compound & system & theory & remark & BDE at 0 K [eV] \\
\hline
the gas-phase dissociation HCOOH → HOCO + H & parent molecule: formic acid & ωB97M-V//ωB97X-D3(BJ) & not checked against measurements & 4.25 \\